DFT results

tetragonal Ti4ReN5 in I4/m, no. 87 by r²SCAN -> formation energy -1.44 eV/atom